Calculated properties

At the r²SCAN+rVV10 level, Pb$_4$Nb$_3$Se$_6$ in P31m shows a net magnetic moment μ of 0.00 μB per atom.